C₇H₆BrN₃O₄S₂ (P1) by r2SCAN+D3(BJ) => calculated bandgap energy 3.67 eV
BeAs₂ (C2/c), +1.6% biaxial (001) strain at constant perpendicular cell length by LAK => calculated bandgap energy 0.95 eV
C₁₂H₁₂N₂Te₂ (P1̄), under 2 GPa by rVV10 => hole conductivity effective mass (directional harmonic mean) 0.814 m_0
orthorhombic barium metasilicate by r2SCAN-L => atomic volume 16.0 Å3/atom
RhMn3Ag2 (Amm2) by HSE06 (remark: not the ground state) => atomic volume 16.6 Å3/atom
CuPd₄Se (C2/m) by r2SCAN => density 10.52 g/cm³, mean NN distance 2.540 Å, lattice parameter along the a axis 9.165 Å, lattice parameter b 4.334 Å, cell length c 5.646 Å, lattice angle β of the conventional cell 126.9 deg
Hf5C4O (R-3m) by SevenNet-l3i5 (machine-learned potential) => arithmetic mean of the Voigt and Reuss shear moduli 108.2 GPa, Young's modulus (Voigt–Reuss–Hill average) 277.7 GPa, elastic constant C11 385.7 GPa, elastic constant C12 143.9 GPa, elastic constant C13 128.4 GPa, elastic constant C33 357.0 GPa
Au₁₂InSn₂ (I4/m) by r2SCAN => density of electronic states g(E) within roughly 0.4 eV on either side of the Fermi level 0.260 states/eV per atom
Sc6HfGeN (F-43m) by PBEsol => atomic volume 19.4 Å3/atom
Sr3MnN3 (P63/m), +0.5% biaxial strain in the (0001) plane by PBEsol (remark: doubtful) => spin polarisation near the Fermi level 54.43 %
C₃₂H₃₀O₈S₂ (P1̄), under 1 GPa by PBEsol+D3(BJ) (remark: doubtful: the result may have an error that comes from the set-up or the analysis) => electron band mass 4.11 m_0
HfMgTi₂P₂ (I4mm) by SevenNet-0 (machine-learned potential) => E_f -0.90 eV atom⁻¹
antifluorite rubidium monoxide by PBEsol+SOC => calculated bandgap energy 1.40 eV
GaSc3N3As (P3m1) by r2SCAN => E_f -1.19 eV atom⁻¹
CrSiO₃ (Pmma), ferromagnetic alignment by rev-vdW-DF2 => net spin moment 0.80 μB per atom
CF₃I (Cmce) by r2SCAN+D3(BJ) (remark: without LO-TO splitting) => highest Γ-point phonon frequency 1171 cm^-1
V₂Sn₃S₆Se₄ (P3m1), +2% [112̄0] uniaxial strain by r2SCAN+D3(BJ) => atomic volume 22.4 Å3/atom
BaCaAg₂As₂ (P3̄m1), +1.5% [112̄0] uniaxial strain by HSE06 => calculated direct band gap 0.459 eV, strain-induced change in total energy 1.699 meV per atom, uniaxial stress σ (positive in tension) 1.472 GPa
VNbO₄ (Cmm2), ferromagnetic alignment by PBEsol => net spin moment 0.30 μB per atom
ordered Sn₀.₇₅Ge₀.₂₅Se (R3m) by LDA => atomic volume 25.2 Å3/atom
CuW3 (Immm) by LDA => calculated bandgap energy 0.00 eV
WAs4 (C2/c) by r2SCAN => density 8.103 g/cm³, mean NN distance 2.459 Å, lattice parameter along the a axis 5.760 Å, lattice parameter b 11.84 Å, cell length c 6.199 Å, lattice angle β of the conventional cell 110.4 deg
Pd₂Se₃ (R3̄m) by rVV10 => E_f -0.22 eV atom⁻¹
Mo₄Cr₃WMn₄Mg₄ (P4̄3m) by SevenNet-l3i5 (machine-learned potential) => E_f 0.30 eV atom⁻¹
β-manganese pyrovanadate, biaxial ε_∥ = -2.4%, (001) plane by PBEsol (remark: doubtful: it relaxed to a cell whose proportions differ from the given one's by over 8%) => lowest zone-center optical phonon frequency (negative if imaginary) 80.31 cm^-1
KAg2PCl6 (R3), +3% biaxial strain in the (0001) plane, other dimensions held by WC => electron band mass 1.17 m_0
SnSSe (Pccm) by r2SCAN+D3(BJ) => density 4.086 g/cm³, mean NN distance 2.485 Å, lattice parameter along the a axis 6.263 Å, lattice parameter b 9.125 Å, cell length c 6.535 Å
Ta₂WVTe₈ (P3m1), biaxial ε_∥ = +1.6%, (0001) plane by rev-vdW-DF2 (remark: doubtful) => net spin moment 0.08 μB per atom
Pd3InSn2 (P6/mmm), on the lattice of Ni3InSn2 by PBEsol => compression modulus 278 GPa
BaZrO₃ (barium zirconate) (R3̄) by PET-OMat-S (machine-learned potential) => compression modulus 96 GPa
Ta₂Al₃ (C2/m) by r2SCAN => E_f -0.27 eV atom⁻¹; vs experiment: Ta2Al3 (phase not stated): formation enthalpy = -94.6 kJ/mol (298 K, Knudsen effusion mass spectrometry)
CrCu3 (I4/mmm) by PBEsol => atomic volume 12.0 Å3/atom